Relaxed structures from a DFT study of these cases:
- the reaction Ga* + TMEDA(g) → Ga(TMEDA)* (TMEDA = tetramethylethylenediamine) at a top Ga atom (originally bonded to 6 F) on GaF3(01-12) at its sixfold site
- the reaction Ga(TMEDA)* + 3 F* → Ga vacancy + GaF3(TMEDA)(g) (TMEDA = tetramethylethylenediamine) at a top Ga atom (originally bonded to 6 F) on GaF3(01-12) at its sixfold site
- the reaction Ga* + 3 F* → Ga vacancy + GaF3(g) at a top Ga atom (originally bonded to 6 F) on GaF3(01-12) at its sixfold site
- the reaction Ga* + 3 F* + TMEDA(g) → Ga vacancy + GaF3(TMEDA)(g) (TMEDA = tetramethylethylenediamine) at a top Ga atom (originally bonded to 6 F) on GaF3(01-12) at its sixfold site
- the vacancy left by removing a top Ga atom (originally bonded to 6 F) and 3 F on GaF3(01-12) at its sixfold site
- the etch reaction GaF3(s) + TMEDA(g) → GaF3(TMEDA)(g) (TMEDA = tetramethylethylenediamine) of bulk GaF3 (R-3c)
- a top Ga atom (originally bonded to 6 F) carrying 1 TMEDA (TMEDA = tetramethylethylenediamine) on GaF3(01-12) at its sixfold site

They can include metastable forms and reference structures, such as a clean host or a free molecule. Learned potentials proposed many of the starting structures, and made any amorphous part.

A slab (C6F144Ga48H16N2), relaxed in r2SCAN+rVV10 with the first 56 atoms held:
216
Lattice="14.2072 0 0 0.9766 14.1736 0 0 0 30" pbc="T T F"
F 6.819 0.623 6
F 13.922 0.623 6
F 3.511 4.167 6.001
F 10.614 4.166 6
F 7.306 7.71 6
F 14.411 7.71 6
F 3.999 11.253 6
F 11.103 11.253 6
F 2.131 0.551 7.268
F 9.235 0.551 7.268
F 4.355 1.89 7.332
F 11.459 1.89 7.331
F 5.927 4.095 7.269
F 13.031 4.095 7.268
F 1.047 5.433 7.332
F 8.151 5.433 7.331
F 2.62 7.638 7.269
F 9.723 7.638 7.268
F 4.843 8.977 7.332
F 11.947 8.977 7.331
F 6.415 11.182 7.269
F 13.519 11.181 7.269
F 1.536 12.52 7.332
F 8.639 12.52 7.331
Ga 0.254 0.226 7.605
Ga 7.357 0.226 7.605
Ga 4.05 3.77 7.606
Ga 11.153 3.77 7.605
Ga 0.742 7.313 7.606
Ga 7.846 7.313 7.605
Ga 4.538 10.857 7.606
Ga 11.642 10.857 7.605
Ga 3.792 0.278 8.02
Ga 10.896 0.278 8.02
Ga 0.484 3.821 8.02
Ga 7.588 3.821 8.02
Ga 4.28 7.365 8.02
Ga 11.384 7.365 8.02
Ga 0.973 10.908 8.02
Ga 8.076 10.908 8.02
F 7.137 2.047 8.249
F 14.241 2.047 8.249
F 2.252 3.317 8.225
F 9.355 3.317 8.225
F 3.829 5.591 8.25
F 10.933 5.591 8.249
F 6.048 6.86 8.226
F 13.151 6.86 8.225
F 7.626 9.134 8.249
F 14.729 9.134 8.25
F 2.74 10.403 8.226
F 9.844 10.403 8.225
F 4.318 12.678 8.249
F 11.421 12.678 8.249
F 6.536 13.947 8.225
F 13.639 13.947 8.225
F 8.385 6.977 9.445
F 5.071 10.521 9.448
F 11.679 3.439 9.452
F 4.53 3.493 9.535
F 1.235 7.03 9.515
F 12.159 10.536 9.466
F 1.755 14.067 9.454
F 8.853 14.071 9.465
F 3.421 0.876 9.711
F 10.508 0.878 9.706
F 7.21 4.43 9.703
F 14.342 4.429 9.707
F 3.916 7.947 9.719
F 11.032 7.98 9.709
F 7.692 11.525 9.702
F 14.79 11.5 9.708
F 12.862 0.884 10.838
F 1.016 2.234 10.841
F 9.564 4.427 10.834
F 6.262 7.972 10.819
F 8.606 9.339 10.838
F 2.944 11.519 10.83
F 10.045 11.524 10.846
F 5.769 0.87 10.866
F 8.134 2.232 10.869
F 11.908 5.791 10.854
F 13.379 7.999 10.946
F 1.498 9.325 10.928
F 5.302 12.867 10.866
F 12.388 12.875 10.874
F 2.491 4.439 10.982
F 4.839 5.771 10.99
Ga 0.464 0.469 11.198
Ga 7.572 0.466 11.215
Ga 11.371 4.014 11.196
Ga 8.06 7.556 11.177
Ga 4.743 11.095 11.181
Ga 11.847 11.098 11.217
Ga 0.972 7.547 11.332
Ga 4.284 4.002 11.37
Ga 4.02 0.463 11.476
Ga 11.124 0.477 11.47
Ga 0.719 4.008 11.47
Ga 7.829 4.016 11.455
Ga 4.526 7.563 11.49
Ga 11.625 7.565 11.477
Ga 1.195 11.104 11.469
Ga 8.305 11.103 11.459
F 2.211 0.036 11.818
F 9.314 0.053 11.832
F 10.829 2.303 11.83
F 6.063 3.539 11.832
F 13.105 3.578 11.792
F 7.541 5.848 11.828
F 14.601 5.822 11.837
F 9.801 7.146 11.798
F 4.227 9.404 11.831
F 11.304 9.397 11.84
F 6.496 10.678 11.806
F 13.587 10.699 11.84
F 0.9 12.937 11.811
F 8.022 12.928 11.848
F 3.734 2.26 11.887
F 2.744 7.118 11.854
F 7.688 8.231 12.929
F 7.185 1.095 12.998
F 14.277 1.091 12.96
F 10.978 4.642 12.957
F 4.372 11.728 12.957
F 11.449 11.744 12.986
F 0.734 8.113 13.134
F 4.568 0.097 13.243
F 11.652 0.127 13.229
F 1.207 3.572 13.198
F 8.352 3.658 13.22
F 4.093 4.487 13.199
F 12.138 7.205 13.22
F 5.124 7.382 13.242
F 1.742 10.817 13.213
F 8.857 10.759 13.218
F 1.514 5.911 14.325
F 10.088 8.138 14.347
F 6.755 11.668 14.323
F 2.464 1.004 14.417
F 9.561 1.004 14.435
F 13.361 4.59 14.358
F 8.705 5.973 14.362
F 13.817 11.717 14.448
F 11.984 2.427 14.459
F 3.081 8.296 14.543
F 12.396 9.556 14.519
F 2.012 13.087 14.46
F 4.892 2.389 14.633
Ga 11.592 4.233 14.63
Ga 8.316 7.762 14.568
Ga 4.956 11.37 14.631
F 9.094 13.071 14.56
Ga 0.644 0.703 14.65
Ga 7.758 0.711 14.683
F 6.323 4.572 14.678
Ga 12.021 11.345 14.673
Ga 1.242 7.701 14.94
F 5.415 9.585 14.851
Ga 0.94 4.239 15.006
Ga 8.154 4.234 15.049
Ga 4.243 0.663 15.071
Ga 11.372 0.682 15.079
Ga 4.509 4.187 15.096
Ga 4.776 7.783 15.126
Ga 11.858 7.751 15.081
Ga 1.405 11.321 15.059
Ga 8.52 11.285 15.057
F 4.149 6.034 15.24
F 2.723 3.688 15.287
F 9.966 3.71 15.31
F 6.665 7.273 15.266
F 13.633 7.309 15.33
F 3.301 10.937 15.313
F 13.21 0.225 15.366
F 6.127 0.276 15.438
F 0.47 2.35 15.411
F 11.365 5.884 15.408
F 8.124 9.403 15.389
F 0.92 9.539 15.357
F 10.365 10.916 15.4
F 11.861 13.012 15.447
F 7.675 2.387 15.466
F 4.847 12.984 15.469
F 1.765 7.289 16.586
F 3.761 1.064 16.719
F 10.99 1.247 16.685
F 0.527 4.665 16.653
F 8.07 4.908 16.682
F 11.331 8.273 16.665
F 7.979 11.696 16.672
F 1.164 11.893 16.696
H 6.13 5.786 16.966
N 4.731 4.24 17.191
N 4.809 8 17.182
H 2.873 8.886 17.202
H 6.491 9.299 17.244
H 5.374 2.223 17.275
H 6.689 3.444 17.345
H 4.241 10.036 17.265
H 2.653 4.656 17.55
H 3.359 6.523 17.453
H 6.875 7.603 17.581
C 3.862 9.077 17.604
H 3.137 2.962 17.699
C 5.684 3.188 17.657
C 5.322 5.551 17.653
C 6.143 8.39 17.729
C 4.354 6.721 17.836
C 3.437 3.988 17.893
H 5.801 5.334 18.611
H 5.653 3.158 18.749
H 3.816 9.088 18.694
H 6.025 8.577 18.799
H 4.256 6.954 18.9
H 3.602 4.124 18.966

A slab (C6F144Ga48H16N2), relaxed in r2SCAN+rVV10 with the first 56 atoms held:
216
Lattice="14.2072 0 0 0.9766 14.1736 0 0 0 30" pbc="T T F"
F 6.819 0.623 6
F 13.922 0.623 6
F 3.511 4.167 6.001
F 10.614 4.166 6
F 7.306 7.71 6
F 14.411 7.71 6
F 3.999 11.253 6
F 11.103 11.253 6
F 2.131 0.551 7.268
F 9.235 0.551 7.268
F 4.355 1.89 7.332
F 11.459 1.89 7.331
F 5.927 4.095 7.269
F 13.031 4.095 7.268
F 1.047 5.433 7.332
F 8.151 5.433 7.331
F 2.62 7.638 7.269
F 9.723 7.638 7.268
F 4.843 8.977 7.332
F 11.947 8.977 7.331
F 6.415 11.182 7.269
F 13.519 11.181 7.269
F 1.536 12.52 7.332
F 8.639 12.52 7.331
Ga 0.254 0.226 7.605
Ga 7.357 0.226 7.605
Ga 4.05 3.77 7.606
Ga 11.153 3.77 7.605
Ga 0.742 7.313 7.606
Ga 7.846 7.313 7.605
Ga 4.538 10.857 7.606
Ga 11.642 10.857 7.605
Ga 3.792 0.278 8.02
Ga 10.896 0.278 8.02
Ga 0.484 3.821 8.02
Ga 7.588 3.821 8.02
Ga 4.28 7.365 8.02
Ga 11.384 7.365 8.02
Ga 0.973 10.908 8.02
Ga 8.076 10.908 8.02
F 7.137 2.047 8.249
F 14.241 2.047 8.249
F 2.252 3.317 8.225
F 9.355 3.317 8.225
F 3.829 5.591 8.25
F 10.933 5.591 8.249
F 6.048 6.86 8.226
F 13.151 6.86 8.225
F 7.626 9.134 8.249
F 14.729 9.134 8.25
F 2.74 10.403 8.226
F 9.844 10.403 8.225
F 4.318 12.678 8.249
F 11.421 12.678 8.249
F 6.536 13.947 8.225
F 13.639 13.947 8.225
F 11.686 3.445 9.456
F 4.527 3.487 9.528
F 1.267 6.987 9.462
F 8.38 6.977 9.453
F 12.169 10.532 9.46
F 5.025 10.555 9.501
F 1.75 14.08 9.462
F 8.863 14.075 9.46
F 3.409 0.865 9.708
F 10.517 0.89 9.705
F 7.211 4.431 9.703
F 14.332 4.443 9.705
F 3.895 7.926 9.72
F 11.006 7.974 9.706
F 7.713 11.514 9.707
F 14.815 11.526 9.704
F 5.772 0.873 10.838
F 12.865 0.9 10.845
F 9.569 4.435 10.836
F 6.253 7.948 10.837
F 10.059 11.519 10.843
F 8.141 2.235 10.862
F 1.006 2.256 10.858
F 11.909 5.798 10.862
F 13.358 7.983 10.851
F 1.494 9.34 10.854
F 8.63 9.318 10.85
F 2.962 11.531 10.933
F 5.297 12.85 10.92
F 12.399 12.884 10.863
F 2.481 4.455 10.978
F 4.803 5.759 10.968
Ga 0.465 0.478 11.21
Ga 7.569 0.464 11.21
Ga 11.368 4.018 11.197
Ga 0.96 7.565 11.203
Ga 8.058 7.554 11.191
Ga 11.856 11.106 11.207
Ga 4.764 11.078 11.309
Ga 4.279 3.988 11.361
Ga 4.022 0.455 11.463
Ga 11.127 0.482 11.469
Ga 0.716 4.032 11.464
Ga 7.829 4.012 11.453
Ga 4.511 7.543 11.488
Ga 11.616 7.57 11.471
Ga 1.204 11.119 11.468
Ga 8.32 11.094 11.475
F 2.203 0.051 11.826
F 9.321 0.059 11.825
F 10.837 2.313 11.836
F 6.062 3.541 11.832
F 13.108 3.616 11.817
F 7.543 5.842 11.83
F 0.403 5.864 11.829
F 9.808 7.147 11.827
F 4.201 9.355 11.839
F 11.328 9.395 11.842
F 6.538 10.618 11.797
F 13.598 10.691 11.811
F 8.03 12.926 11.837
F 15.097 12.949 11.83
F 3.714 2.261 11.853
F 2.686 7.16 11.867
F 7.204 1.116 12.981
F 14.271 1.132 12.968
F 10.992 4.668 12.963
F 0.581 8.228 12.971
F 7.671 8.206 12.956
F 11.487 11.749 12.974
F 4.51 11.585 13.112
F 11.663 0.14 13.228
F 4.607 0.152 13.199
F 1.195 3.664 13.219
F 8.373 3.68 13.219
F 4.075 4.458 13.19
F 5.035 7.236 13.24
F 12.167 7.227 13.229
F 8.894 10.736 13.216
F 1.685 10.762 13.221
F 9.575 1.03 14.442
F 2.438 1.104 14.387
F 11.987 2.451 14.448
F 1.508 6.019 14.413
F 8.693 6.001 14.394
F 10.084 8.147 14.411
F 6.825 11.668 14.354
F 13.835 11.688 14.446
F 13.369 4.624 14.456
F 5.312 9.404 14.537
F 12.447 9.534 14.5
F 1.981 13.114 14.471
F 9.148 13.082 14.455
F 4.906 2.369 14.592
Ga 11.581 4.243 14.635
Ga 8.29 7.795 14.611
Ga 0.653 0.742 14.652
Ga 7.763 0.693 14.666
F 6.322 4.567 14.663
Ga 1.112 7.807 14.652
F 2.939 8.143 14.736
Ga 12.04 11.341 14.666
Ga 5.049 11.283 14.935
Ga 4.235 0.641 15.026
Ga 0.945 4.245 15.037
Ga 8.147 4.24 15.048
Ga 11.371 0.688 15.077
Ga 4.524 4.132 15.083
Ga 4.79 7.734 15.122
Ga 11.857 7.771 15.08
Ga 1.434 11.341 15.065
Ga 8.534 11.32 15.069
F 4.162 5.973 15.231
F 2.717 3.704 15.287
F 9.967 3.741 15.336
F 6.66 7.261 15.339
F 3.217 10.845 15.274
F 10.409 10.865 15.347
F 4.64 13.077 15.252
F 6.132 0.25 15.406
F 13.222 0.273 15.376
F 0.452 2.406 15.448
F 7.677 2.385 15.437
F 11.386 5.912 15.408
F 13.701 7.319 15.39
F 8.099 9.432 15.429
F 0.908 9.47 15.418
F 11.886 13.016 15.437
F 5.527 10.988 16.615
F 3.787 1.081 16.676
F 11.021 1.276 16.682
F 0.704 4.873 16.666
F 8.042 4.905 16.685
F 11.474 8.279 16.704
F 1.076 11.828 16.707
F 8.336 11.875 16.708
H 6.051 5.739 16.997
H 2.606 8.593 17.136
H 5.488 2.147 17.248
N 4.729 4.124 17.19
N 4.612 7.88 17.188
H 3.859 9.859 17.239
H 6.733 3.441 17.326
H 3.242 6.294 17.285
H 6.185 9.274 17.445
C 5.747 3.124 17.639
H 2.643 4.423 17.613
C 3.562 8.871 17.572
H 3.216 2.756 17.71
C 5.232 5.461 17.655
H 6.66 7.572 17.702
C 4.179 6.564 17.765
C 3.467 3.79 17.919
C 5.882 8.313 17.853
H 5.678 5.294 18.639
H 5.723 3.082 18.731
H 3.469 8.87 18.659
H 3.954 6.759 18.818
H 5.682 8.419 18.922
H 3.658 3.912 18.989

A slab (C6F144Ga48H16N2), relaxed in r2SCAN+rVV10 with the first 56 atoms held:
216
Lattice="14.2072 0 0 0.9766 14.1736 0 0 0 30" pbc="T T F"
F 6.819 0.623 6
F 13.922 0.623 6
F 3.511 4.167 6.001
F 10.614 4.166 6
F 7.306 7.71 6
F 14.411 7.71 6
F 3.999 11.253 6
F 11.103 11.253 6
F 2.131 0.551 7.268
F 9.235 0.551 7.268
F 4.355 1.89 7.332
F 11.459 1.89 7.331
F 5.927 4.095 7.269
F 13.031 4.095 7.268
F 1.047 5.433 7.332
F 8.151 5.433 7.331
F 2.62 7.638 7.269
F 9.723 7.638 7.268
F 4.843 8.977 7.332
F 11.947 8.977 7.331
F 6.415 11.182 7.269
F 13.519 11.181 7.269
F 1.536 12.52 7.332
F 8.639 12.52 7.331
Ga 0.254 0.226 7.605
Ga 7.357 0.226 7.605
Ga 4.05 3.77 7.606
Ga 11.153 3.77 7.605
Ga 0.742 7.313 7.606
Ga 7.846 7.313 7.605
Ga 4.538 10.857 7.606
Ga 11.642 10.857 7.605
Ga 3.792 0.278 8.02
Ga 10.896 0.278 8.02
Ga 0.484 3.821 8.02
Ga 7.588 3.821 8.02
Ga 4.28 7.365 8.02
Ga 11.384 7.365 8.02
Ga 0.973 10.908 8.02
Ga 8.076 10.908 8.02
F 7.137 2.047 8.249
F 14.241 2.047 8.249
F 2.252 3.317 8.225
F 9.355 3.317 8.225
F 3.829 5.591 8.25
F 10.933 5.591 8.249
F 6.048 6.86 8.226
F 13.151 6.86 8.225
F 7.626 9.134 8.249
F 14.729 9.134 8.25
F 2.74 10.403 8.226
F 9.844 10.403 8.225
F 4.318 12.678 8.249
F 11.421 12.678 8.249
F 6.536 13.947 8.225
F 13.639 13.947 8.225
F 4.584 3.428 9.441
F 11.678 3.45 9.467
F 1.272 6.983 9.455
F 8.322 7.031 9.534
F 12.178 10.528 9.456
F 5.017 10.562 9.51
F 1.745 14.079 9.467
F 8.867 14.076 9.45
F 3.401 0.865 9.707
F 10.523 0.888 9.707
F 7.219 4.432 9.706
F 14.296 4.432 9.701
F 3.936 7.955 9.72
F 11.024 7.964 9.713
F 7.692 11.507 9.699
F 14.823 11.52 9.71
F 5.758 0.886 10.823
F 8.126 2.247 10.846
F 2.451 4.428 10.815
F 10.061 11.517 10.806
F 12.864 0.897 10.859
F 0.999 2.248 10.86
F 9.576 4.432 10.857
F 4.814 5.78 10.86
F 11.944 5.785 10.887
F 13.37 7.981 10.868
F 1.5 9.335 10.86
F 8.622 9.303 10.936
F 2.957 11.534 10.942
F 5.279 12.853 10.935
F 12.401 12.882 10.862
F 6.279 7.966 11.026
Ga 0.459 0.47 11.217
Ga 7.562 0.472 11.193
Ga 4.262 4.003 11.171
Ga 11.372 4.016 11.219
Ga 0.966 7.559 11.195
Ga 11.852 11.102 11.198
Ga 4.755 11.077 11.327
Ga 8.089 7.545 11.367
Ga 8.311 11.102 11.446
Ga 4.018 0.464 11.467
Ga 11.123 0.477 11.478
Ga 0.713 4.023 11.454
Ga 7.826 4.008 11.467
Ga 4.512 7.544 11.499
Ga 11.63 7.563 11.48
Ga 1.204 11.112 11.481
F 2.2 0.069 11.835
F 9.314 0.069 11.82
F 3.72 2.303 11.803
F 10.839 2.309 11.845
F 6.01 3.576 11.793
F 13.116 3.605 11.839
F 0.42 5.851 11.824
F 2.688 7.129 11.826
F 9.864 7.086 11.846
F 11.339 9.39 11.845
F 6.525 10.632 11.807
F 13.601 10.683 11.809
F 0.892 12.943 11.844
F 8.009 12.941 11.792
F 7.535 5.806 11.885
F 4.182 9.355 11.858
F 7.197 1.147 12.944
F 3.857 4.629 12.922
F 0.078 1.127 12.984
F 11.013 4.656 13.007
F 0.627 8.209 12.977
F 11.502 11.749 12.961
F 4.463 11.575 13.142
F 4.571 0.14 13.2
F 11.655 0.137 13.24
F 1.234 3.66 13.211
F 8.421 3.68 13.221
F 7.895 8.03 13.2
F 1.711 10.758 13.236
F 8.935 10.815 13.152
F 4.873 7.175 13.283
F 12.155 7.24 13.262
F 6.776 11.808 14.249
F 4.929 2.381 14.343
F 6.295 4.549 14.288
F 9.198 13.126 14.287
F 2.461 1.093 14.426
F 1.564 5.973 14.356
F 13.84 11.675 14.424
F 9.586 1.062 14.475
F 11.932 2.444 14.48
Ga 4.51 4.137 14.545
F 1.989 13.098 14.5
Ga 7.773 0.701 14.621
F 13.375 4.544 14.553
F 5.194 9.374 14.631
F 12.454 9.524 14.558
Ga 0.674 0.727 14.664
Ga 11.547 4.228 14.695
F 8.698 5.973 14.748
Ga 1.128 7.755 14.659
F 10.12 8.156 14.706
Ga 12.043 11.337 14.655
Ga 5.055 11.309 14.943
Ga 8.499 11.44 14.936
F 2.924 8.037 14.951
Ga 4.279 0.671 15.052
Ga 11.373 0.674 15.101
Ga 1.013 4.221 15.053
Ga 8.044 4.209 15.051
Ga 11.919 7.742 15.12
Ga 8.314 7.824 15.103
Ga 1.436 11.317 15.081
Ga 4.762 7.652 15.186
F 7.91 9.662 15.177
F 6.149 0.216 15.331
F 2.864 3.722 15.278
F 6.551 7.184 15.257
F 10.388 10.898 15.301
F 4.654 13.12 15.343
F 13.235 0.288 15.381
F 7.602 2.36 15.386
F 9.899 3.792 15.438
F 4.34 5.771 15.357
F 13.749 7.21 15.357
F 0.913 9.439 15.39
F 3.232 10.879 15.38
F 11.898 13.006 15.447
F 0.519 2.401 15.46
F 11.417 5.893 15.476
F 4.02 1.397 16.623
F 5.733 11.045 16.563
F 8.396 12.088 16.563
F 11.048 1.244 16.719
F 7.377 4.561 16.655
F 0.854 4.885 16.668
F 1.002 11.793 16.708
F 11.841 8.169 16.825
H 10.144 9.14 17.118
H 6.611 9.192 17.095
H 2.689 6.638 17.184
N 8.338 8.016 17.202
N 4.589 7.623 17.256
H 6.248 6.332 17.404
H 3.06 9.065 17.431
H 8.668 10.12 17.369
H 4.689 9.75 17.489
H 4.048 5.582 17.589
H 8.375 5.927 17.621
H 9.957 6.747 17.614
C 9.179 9.193 17.603
C 3.63 6.572 17.726
C 6.968 8.376 17.723
C 4.073 8.913 17.801
C 8.907 6.83 17.896
C 5.926 7.268 17.858
H 7.141 8.814 18.709
H 9.331 9.138 18.683
H 3.439 6.74 18.787
H 5.733 7.069 18.917
H 4.047 8.847 18.891
H 8.85 6.99 18.976
